At the r2SCAN on HSE06 geometries level, interstitial B in BN (F-43m) (charge +2, spin 1/2, about C3v symmetry, nucleus: B with 3 N at 1.48 Å and 3 B at 1.72 Å, part of the defect and with the most spin) (remark: this charge is never the stable one; in a test radical the isotropic part was over 25% off the all-electron value) shows a ¹¹B isotropic HFCC of 95.3 MHz and an A_dip(¹¹B) (A∥ = A_iso + 2A_dip) of 53.8 MHz.